Task: estimate the MACE-MPA-0+D3(BJ) (machine-learned potential) result for α-Bi₂SeO₅ ([001] axis strained uniaxially by +1.6%).
Answer: lowest optical phonon frequency at Γ (imaginary shown as negative) -40.83 1/cm